First-principles data

Calculations on the Mo_Sb defect in Na3SbSeS3 in #160 (substituted fraction x = 1/4) with r²SCAN+rVV10 yield a net spin magnetization integrated over the cell of 1 μ_B and a largest atomic spin magnetic moment of 0.587 μ_B.

Calculations on NaLiTaNbS6 in #146 with DFT (LDA) yield an effective mass of electrons of 0.54 mₑ.